Calculated properties

PET-OMat-S (machine-learned potential) predicts that indium gallium aluminum antimonide (In$_2$GaAlSb$_4$) (space group Cm) has a formation energy per atom of -0.12 eV atom⁻¹.
PBEsol predicts that the Mn-Co-Fe compound MnCoFe$_6$ (space group Pmm2) has a formation energy per atom of -0.02 eV atom⁻¹.
PBE+U gives barium terbium manganese oxide (BaTbMn$_2$O$_6$) (space group Cmmm) a formation energy per atom of -2.72 eV atom⁻¹.
RPBE gives chromium iron boride (CrFeB$_2$) (space group Pmc2$_1$) (remark: doubtful) a formation energy per atom of -0.38 eV atom⁻¹.